Simulation summary

r2SCAN+rVV10 predicts that adsorption structure of NO on bare, non-hydroxylated m-HfO<sub>2</sub>(-111) (0.76 intact molecules per nm²) (remark: not checked against measurements) has an E<sub>ads</sub> (negative for stable adsorption) of -0.58 eV.